Simulation summary

the gas-phase ligand exchange VCl4 + Al(CH3)3 → V(CH3)Cl3 + Al(CH3)2Cl / r²SCAN-D4//ωB97X-D3(BJ) (remark: not checked against measurements) / enthalpy change of the reaction at 298 K: -40.1 kJ mol⁻¹
the gas-phase reaction Al(CH3)2F → Al(CH3)2 + F / PBE0-D3(BJ) (remark: not checked against measurements) / reaction enthalpy ΔrH at T = 298 K: 644.7 kJ mol⁻¹ / entropy change of the reaction at 298 K and 1 bar: 129 J/(mol K)
gas-phase reaction B(OiPr)3 → B(OH)(OiPr)2 + propene / CCSD(T)//PBE0-D3(BJ) (remark: not checked against measurements) / reaction enthalpy ΔHr at T = 298 K: 61.3 kJ mol⁻¹
the gas-phase reaction CH3CH(CH3)NCHCH3 → CH3CHNCHCH3 + CH3 / RPBE//PBE0-D3(BJ) (remark: not checked against measurements) / reaction enthalpy ΔrH at T = 298 K: 263.6 kJ mol⁻¹
gas-phase reaction cod → cyclo[CCCH2CH2CHCHCH2CH2] + H2, cod: 1,5-cyclooctadiene / r²SCAN+rVV10//PBE0-D3(BJ) (remark: not checked against measurements) / reaction enthalpy ΔrH at T = 298 K: 204.0 kJ mol⁻¹
gas-phase reaction InH2Ph → InH + C6H6 / ωB97M(2)//PBE0-D3(BJ) (remark: not checked against measurements) / reaction enthalpy ΔHr at T = 298 K: -10.6 kJ mol⁻¹
gas-phase reaction SiH3(NHEt) → SiH4 + HN=CHMe / CCSD(T)//PBE0-D3(BJ) (remark: not checked against measurements) / reaction enthalpy ΔHr at T = 298 K: 127.2 kJ mol⁻¹
gas-phase reaction Cu(P(CH3)3)(acac) → Cu(P(CH3)3) + acac, acac: acetylacetonate / PBE0-D3(BJ) (remark: not checked against measurements) / reaction enthalpy ΔrH at T = 298 K: 409.3 kJ mol⁻¹ / entropy change of the reaction at 298 K and 1 bar: 193 J/(mol K)
the gas-phase protolysis ScBr3 + N2H4 → Sc(NH2NH)Br2 + HBr / PW6B95-D3(BJ)//ωB97X-D3(BJ) (remark: the same calculation in ωB97M-V missed its lab check on transition metals' reaction enthalpies) / enthalpy change of the reaction at 298 K: 20.5 kJ mol⁻¹
homogeneous gas-phase protolytic reaction between WO2Cl2 and CH3OH producing WO2(CH3O)Cl and HCl / CCSD(T)//ωB97X-D3(BJ) (remark: the same calculation in ωB97M-V missed its lab check on transition metals' reaction enthalpies) / enthalpy change of the reaction at 298 K: -2.8 kJ mol⁻¹
gas-phase reaction Al(N(CH3)2)Cl2 → Al(CH3NCH2)Cl2 + H / optB88-vdW//PBE0-D3(BJ) (remark: not checked against measurements) / reaction enthalpy ΔrH at T = 298 K: 372.4 kJ mol⁻¹
gas-phase reaction V(NMe2)4 + HF → VF(NMe2)3 + HNMe2 / ωB97M(2)//PBE0-D3(BJ) (remark: not checked against measurements) / reaction enthalpy ΔHr at T = 298 K: -71.9 kJ mol⁻¹
gas-phase reaction Al(CH3CH(CH3)O)(N(CH3)2)2 → Al(N(CH3)2)2 + CH3CH(CH3)O / PBE0-D3(BJ) (remark: not checked against measurements) / reaction enthalpy ΔrH at T = 298 K: 457.6 kJ mol⁻¹ / entropy change of the reaction at 298 K and 1 bar: 187 J/(mol K)
gas-phase reaction AlH2(Me-amd) → AlH2 + Me-amd, Me-amd: N,N'-dimethylacetamidinate / PBE0-D3(BJ) (remark: not checked against measurements) / reaction enthalpy ΔrH at T = 298 K: 483.9 kJ mol⁻¹ / entropy change of the reaction at 298 K and 1 bar: 172 J/(mol K)
gas-phase reaction CH3CH2OH + Si(CH3)(OSiH3)3 → CH4 + Si(OSiH3)3(OCH2CH3), second reactant: a molecular model of a methyl; surface modeled: a low-k organosilicate / PW6B95-D3(BJ)//ωB97X-D3(BJ) (remark: not checked against measurements) / enthalpy change of the reaction at 298 K: -112.3 kJ mol⁻¹
gas-phase reaction HfCl4 + H2O → HfCl3(OH) + HCl / CCSD(T)//PBE0-D3(BJ) (remark: not checked against measurements) / reaction enthalpy ΔHr at T = 298 K: 6.7 kJ mol⁻¹